{"formula": "monoclinic InGaPSb", "sg": "Cm", "case": "Pb replacing In (Pb_In) (next to 1 P and 3 Sb), 1 in every 9 substituted", "xc": "r2SCAN", "lattice constant a [Å]": 14.13, "lattice constant b [Å]": 4.274, "lattice constant c [Å]": 12.10, "mean distance from the doped site to its 4 nearest neighbours [Å]": 2.821, "change in volume per atom [%]": 1.184}
{"formula": "tetragonal MgPd5Bi", "sg": "P4/mmm", "xc": "r2SCAN", "lattice constant a [Å]": 3.982, "lattice constant c [Å]": 7.717}
{"formula": "tetragonal AlB2N2P", "sg": "I-4m2", "xc": "r2SCAN", "lattice constant a [Å]": 2.981, "lattice constant c [Å]": 12.64}
{"formula": "LaRhGe", "case": "film, in (11-20) orientation,, ≈8-Å-thick layer, indices in the ordered crystal's lattice basis", "xc": "PBEsol", "lattice constant a [Å]": 7.358, "lattice constant b [Å]": 8.296, "mean distance to the nearest neighbour [Å]": 2.591, "height between the outermost atoms [Å]": 6.860}